At the DD-PBE0 on HSE06 geometries level, Zn on Zr's site in monoclinic ZrO2 (P21/c) (charge -1, spin 1/2, about C1 symmetry, nucleus: Zr with 7 O at 2.02 to 2.33 Å, 4.67 Å from the atom with the most spin) (remark: this charge is never the stable one; the isotropic part is numerically unsure by about 3 MHz; the isotropic part lacks core polarization) shows an isotropic ⁹¹Zr hyperfine coupling a of -7.48 MHz.